monoclinic HfO2(-111), initially bare, with O replaced by 2 Cl at 5.3 per nm², recoil ejection of HfCl3 from the surface, kick along the outward normal to the group HfCl3 as a whole, which has 3 Hf-Cl bonds to the surface and whose Hf lies 1.59 Å below the highest atom, 1.31 nm² cell at 0 K, one trajectory after a recoil of 1.694 eV by r2SCAN molecular dynamics (remark: may be off, as the trajectory didn't conserve energy well) -> potential energy change at 53.04 fs 0.58 eV, potential energy change at 155.04 fs 1.11 eV, potential energy change at 371.03 fs 1.17 eV, potential energy change at 572.03 fs 1.10 eV